cubic Ni3In (Pm-3m, no. 221)
functional: DFT-r2SCAN
theoretical density: 9.55 g/cc
energy above the lowest-energy combination of other phases: 71 meV atom⁻¹
crystal binding energy relative to isolated atoms: 4.13 eV atom⁻¹
Fermi-level density of states: 0.67 per eV per atom

UPt2Ga (P63/mmc)
functional: DFT-r2SCAN
theoretical density: 15.18 g/cc
energy above the lowest-energy combination of other phases: -28 meV atom⁻¹
crystal binding energy relative to isolated atoms: 5.81 eV atom⁻¹
Fermi-level density of states: 0.69 per eV per atom

orthorhombic Ba3Ca2Au3 (Cmcm, no. 63)
functional: DFT-r2SCAN
theoretical density: 6.43 g/cc
crystal binding energy relative to isolated atoms: 3.20 eV atom⁻¹

tetragonal Ag16Ga7Al8SbS32 (I-4, no. 82)
functional: r2SCANh
theoretical density: 4.28 g/cc
energy above the lowest-energy combination of other phases: 22 meV atom⁻¹

monoclinic Ti2V2C3 (C2/m, no. 12)
functional: DFT-r2SCAN
theoretical density: 5.14 g/cc
energy above the lowest-energy combination of other phases: -6 meV atom⁻¹
crystal binding energy relative to isolated atoms: 6.75 eV atom⁻¹
Fermi-level density of states: 0.38 per eV per atom

monoclinic Cs3ReN3 (P2_1/c, no. 14)
functional: DFT-r2SCAN
theoretical density: 5.90 g/cc
energy above the lowest-energy combination of other phases: -15 meV atom⁻¹
crystal binding energy relative to isolated atoms: 3.85 eV atom⁻¹

trigonal HfZr2Se6 (P-3m1, no. 164)
functional: r2SCAN+rVV10
theoretical density: 6.03 g/cc
energy above the lowest-energy combination of other phases: 0 meV atom⁻¹
crystal binding energy relative to isolated atoms: 5.43 eV atom⁻¹

orthorhombic LiNb8O14 (Pbam, no. 55)
functional: DFT-r2SCAN
theoretical density: 5.78 g/cc
energy above the lowest-energy combination of other phases: 55 meV atom⁻¹
crystal binding energy relative to isolated atoms: 6.65 eV atom⁻¹
Fermi-level density of states: 0.17 per eV per atom

rhombohedral Na9ScMo6O24 (R-3, no. 148)
functional: DFT-r2SCAN
theoretical density: 3.27 g/cc
energy above the lowest-energy combination of other phases: 15 meV atom⁻¹
crystal binding energy relative to isolated atoms: 5.21 eV atom⁻¹

orthorhombic CoTe2 (Pnnm)
functional: DFT-r2SCAN
theoretical density: 7.77 g/cc
energy above the lowest-energy combination of other phases: -34 meV atom⁻¹
crystal binding energy relative to isolated atoms: 3.26 eV atom⁻¹
Fermi-level density of states: 0.25 per eV per atom
measured: density 8 g/cm³ (marcasite, from X-ray cell), cohesive energy 3.1 eV per atom (marcasite, atomization enthalpy at 298 K, emf cell)

tetragonal CaRu2B2O (I4/mmm, no. 139)
functional: DFT-r2SCAN
theoretical density: 6.37 g/cc
crystal binding energy relative to isolated atoms: 5.93 eV atom⁻¹
Fermi-level density of states: 0.37 per eV per atom

V3AsO (Cmcm)
functional: DFT-r2SCAN
theoretical density: 6.35 g/cc
energy above the lowest-energy combination of other phases: 172 meV atom⁻¹
crystal binding energy relative to isolated atoms: 5.03 eV atom⁻¹
Fermi-level density of states: 0.50 per eV per atom

orthorhombic HfNb2C3 (Immm, no. 71)
functional: DFT-r2SCAN
theoretical density: 9.54 g/cc
crystal binding energy relative to isolated atoms: 7.81 eV atom⁻¹
Fermi-level density of states: 0.289 per eV per atom

triclinic Rb3CaNb4(PO4)8 (P1, no. 1)
functional: DFT-PBEsol
theoretical density: 3.12 g/cc
energy above the lowest-energy combination of other phases: 13 meV atom⁻¹
Fermi-level density of states: 0.22 per eV per atom

Zn8Ta15WN32 (Cm)
functional: DFT-r2SCAN
theoretical density: 9.66 g/cc
energy above the lowest-energy combination of other phases: 41 meV atom⁻¹
crystal binding energy relative to isolated atoms: 6.18 eV atom⁻¹
Fermi-level density of states: 0.07 per eV per atom

TaPd12In3 (I4/mmm)
functional: DFT-r2SCAN
theoretical density: 11.84 g/cc
energy above the lowest-energy combination of other phases: 40 meV atom⁻¹
crystal binding energy relative to isolated atoms: 4.51 eV atom⁻¹
Fermi-level density of states: 0.32 per eV per atom

rhombohedral Hf16Mo16C31F (R3m, no. 160), no spin
functional: DFT-r2SCAN
theoretical density: 10.81 g/cc
crystal binding energy relative to isolated atoms: 7.25 eV atom⁻¹
Fermi-level density of states: 0.153 per eV per atom

La4Si2I (R-3m), no spin
functional: r2SCAN+rVV10
theoretical density: 5.02 g/cc
crystal binding energy relative to isolated atoms: 4.83 eV atom⁻¹
Fermi-level density of states: 0.971 per eV per atom

tetragonal Zr4NiP (I422, no. 97)
functional: DFT-r2SCAN
theoretical density: 6.82 g/cc
energy above the lowest-energy combination of other phases: 33 meV atom⁻¹
crystal binding energy relative to isolated atoms: 5.88 eV atom⁻¹
Fermi-level density of states: 1.03 per eV per atom

hexagonal Co3InSn2 (P6/mmm, no. 191)
functional: DFT-r2SCAN
theoretical density: 8.53 g/cc
energy above the lowest-energy combination of other phases: 34 meV atom⁻¹
crystal binding energy relative to isolated atoms: 3.82 eV atom⁻¹
Fermi-level density of states: 0.31 per eV per atom

monoclinic HgV4O10 (C2/m, no. 12)
functional: DFT-r2SCAN
theoretical density: 4.80 g/cc
energy above the lowest-energy combination of other phases: -1 meV atom⁻¹
crystal binding energy relative to isolated atoms: 5.49 eV atom⁻¹
Fermi-level density of states: 0.09 per eV per atom

Ca8La8Co7RhNb8O48 (P1)
functional: r2SCAN+U
theoretical density: 5.76 g/cc
energy above the lowest-energy combination of other phases: 15 meV atom⁻¹

zinc metagermanate ilmenite
functional: DFT-r2SCAN
theoretical density: 6.26 g/cc
energy above the lowest-energy combination of other phases: 16 meV atom⁻¹
crystal binding energy relative to isolated atoms: 4.53 eV atom⁻¹

PtTl3 (P6322)
functional: DFT-r2SCAN
theoretical density: 11.85 g/cc
energy above the lowest-energy combination of other phases: 49 meV atom⁻¹
crystal binding energy relative to isolated atoms: 3.03 eV atom⁻¹
Fermi-level density of states: 0.47 per eV per atom

triclinic Zr7GeO16 (P1, no. 1)
functional: DFT-r2SCAN
theoretical density: 5.77 g/cc
energy above the lowest-energy combination of other phases: 47 meV atom⁻¹
crystal binding energy relative to isolated atoms: 7.17 eV atom⁻¹

tetragonal AgZn2AlS4 (I-42m, no. 121)
functional: DFT-r2SCAN
theoretical density: 4.02 g/cc
energy above the lowest-energy combination of other phases: 13 meV atom⁻¹
crystal binding energy relative to isolated atoms: 3.58 eV atom⁻¹

monoclinic ordered In1.75Ga0.25O3 (C2/c, no. 15)
functional: DFT-r2SCAN
theoretical density: 6.98 g/cc
energy above the lowest-energy combination of other phases: 19 meV atom⁻¹
crystal binding energy relative to isolated atoms: 4.55 eV atom⁻¹

tetragonal AgZn2InS4 (I-4, no. 82)
functional: r2SCAN+rVV10
theoretical density: 4.63 g/cc
energy above the lowest-energy combination of other phases: 11 meV atom⁻¹
crystal binding energy relative to isolated atoms: 3.44 eV atom⁻¹

La4SeBr5 (C2/m)
functional: DFT-r2SCAN
theoretical density: 5.13 g/cc
energy above the lowest-energy combination of other phases: 14 meV atom⁻¹
crystal binding energy relative to isolated atoms: 4.50 eV atom⁻¹
Fermi-level density of states: 0.25 per eV per atom

cubic Hf8C7 (Fm-3m, no. 225)
functional: DFT-r2SCAN
theoretical density: 12.60 g/cc
energy above the lowest-energy combination of other phases: 24 meV atom⁻¹
crystal binding energy relative to isolated atoms: 7.97 eV atom⁻¹
Fermi-level density of states: 0.10 per eV per atom

rhombohedral Zn7Ni8PdO16 (R-3m, no. 166)
functional: r2SCAN+U
theoretical density: 7.00 g/cc
energy above the lowest-energy combination of other phases: 91 meV atom⁻¹

orthorhombic RbCu2TaTe4 (Ama2, no. 40)
functional: DFT-r2SCAN
theoretical density: 5.86 g/cc
energy above the lowest-energy combination of other phases: -8 meV atom⁻¹
crystal binding energy relative to isolated atoms: 3.75 eV atom⁻¹